According to DD-RSH-CAM, a copper interstitial in zinc-blende AlP has a dNN(Cu–P) at q = +1 of 2.38 Å.
According to HSE06, a copper interstitial in zinc-blende InP has a dNN(Cu–P) at q = +1 of 2.38 Å.